First-principles data

When K3Cu3P2 (R-3m, #166) is calculated with HSE12, the calculated maximum gap around the Fermi energy is 2.308 eV and the calculated energy gap between occupied and unoccupied states is 2.308 eV.
We ran HSE12 on a neutral oxygen interstitial (O_i) in NaSeAsS (Cc, #9) (32-atom cell) and found that its calculated maximum gap around the Fermi energy is 1.904 eV and its calculated energy gap between occupied and unoccupied states is 1.904 eV.
When CrHfCN (Cm, #8) is calculated with hybrid DFT (HSE06), the calculated maximum gap around the Fermi energy is 0.331 eV, the calculated energy gap between occupied and unoccupied states is 0.331 eV and the max. atomic spin moment ms is 2.557 μB.
When Ba2LaSbO6 (C2/m, #12) is calculated with DD-r2SCANH, the calculated maximum gap around the Fermi energy is 6.919 eV and the calculated energy gap between occupied and unoccupied states is 6.919 eV.